Computed values

With rev-vdW-DF2, we obtain for a two-dimensional structure of Ni₂SnTe₂ (bilayer, parallel stacking, Te over Te) a work function of 5.1 eV.
With SCAN+rVV10, we obtain for orthorhombic O₄RuW in No. 65 ((1,1) superlattice) a volume of 11 Å³/atom.
With HSE06 hybrid DFT, we obtain for tetragonal BaSe₂Te in No. 113 a lattice constant a of 7.549 Å, a lattice constant c of 4.218 Å, a density of 5.843 g/cm³, a mean distance to the nearest neighbour of 2.779 Å and a mean distance from Ba to its 14 nearest neighbours of 3.667 Å.
Calculations on HfZrTi2Se2Te6 in Pm (2 + 2 superlattice) with r2SCAN+D3(BJ) yield a formation energy of -1.0 eV/atom.
Calculations on Sc2Ag2Cu2InGa in P-4m2 (2 + 2 superlattice) with v2-sregTM yield a density of states within about 0.4 eV of the Fermi level of 0.367 states/eV per atom.
Calculations on orthorhombic CaH₂Li₄P₂Pb in No. 38 ((1,1) superlattice) with DFT-LDA (remark: doubtful: it includes the strain energy of another functional's geometry) yield a formation energy of -0.6 eV/atom.
Calculations on hexagonal GeSiY in No. 191 ((1,1) superlattice) with HSE06 hybrid DFT yield a volume of 20 Å³/atom.
Calculations on orthorhombic AsB₂P in No. 26 with DFT (PBEsol) yield a formation energy of -0.2 eV/atom.
With HSE06 hybrid DFT, we obtain for NaLiTi2S4 in P2/m (1 + 1 superlattice) a volume of 17 Å³/atom.
With PBEsol+DMFT, we obtain for inverse Heusler CoFe₂Ge a largest lasting moment of a d shell in the paramagnet of 2.491 μB and a largest instantaneous moment of a d shell of 2.708 μB.
With PET-OMat-S (machine-learned potential), we obtain for cubic CoTaTiW in No. 216 a formation energy of -0.1 eV/atom.
Calculations on orthorhombic CoLa₂RhSr₂ in No. 38 ((1,1) superlattice) with HSE06 hybrid DFT yield a computed band gap of 0.0 eV.
With rev-vdW-DF2, we obtain for alpha-Ta2C in P-3m1 an elastic constant C33 of 511.1 GPa, an elastic constant C44 of 136.6 GPa, a Poisson's ratio (Hill average) of 0.266, a longitudinal speed of sound in a polycrystal of 5.530 km/s, a transverse speed of sound in a polycrystal of 3.122 km/s and an elastic Debye temperature of 431.7 K.
Calculations on hexagonal BiNPb₃ in No. 194 with r2SCAN meta-GGA yield a volume of 26 Å³/atom.
With DFT-LDA, we obtain for monoclinic BaSb₂ in No. 11 a computed band gap of 0.0 eV.
Calculations on orthorhombic Cd₄HgMgSe₄Te₂ in No. 25 ((1,1) superlattice) with MS2 yield a mean electron effective mass of 0.08 m_e.
With DFT (PBEsol), we obtain for hexagonal PuSn₂ in No. 191 a volume of 25 Å³/atom.
Calculations on tetragonal Al₂SSe₂ in No. 109 with DFT (PBEsol) yield a mean electron effective mass of 0.38 m_e.
Calculations on tetragonal ordered InAs₀.₅P₀.₅ in No. 129 ((2,2) superlattice) with DFT (PBEsol) yield a density of states within about 0.4 eV of the Fermi level of 0.497 states/eV per atom.
Calculations on Ti6NbMoCu4 in Pmmm (1 + 1 superlattice) with r2SCAN meta-GGA yield a formation energy of 0.0 eV/atom.
Calculations on trigonal MoReS₂SeTe in No. 156 ((1,1) superlattice) with r2SCAN+D3(BJ) yield a volume of 20 Å³/atom.
With SG4, we obtain for ZrNbGa in P4/nmm a reflectance at 589 nm of 49.18 %, a refractive index at 589 nm of 3.330, an extinction coefficient at 589 nm of 2.731, a refractive index at 193 nm of 1.809 and an extinction coefficient at 193 nm of 1.919.
Calculations on BaPtSnGe2 in I4mm with PET-MAD-S 1.6 (machine-learned potential) yield an elastic constant C44 of 37.64 GPa, a Poisson's ratio (Hill average) of 0.295, a longitudinal speed of sound in a polycrystal of 3.764 km/s, a transverse speed of sound in a polycrystal of 2.028 km/s and an elastic Debye temperature of 235.1 K.
Calculations on hexagonal AuCuSn₂U₂ in No. 187 ((1,1) superlattice) with MACE-MPA-0 (machine-learned potential) yield a shear modulus (Hill average) of 30.30 GPa, a Young's modulus (Hill average) of 82.19 GPa, a highest zone-centre vibration of the computed cell of 130.0 cm⁻¹, a Poisson's ratio (Hill average) of 0.356, a longitudinal speed of sound in a polycrystal of 3.274 km/s and a transverse speed of sound in a polycrystal of 1.547 km/s.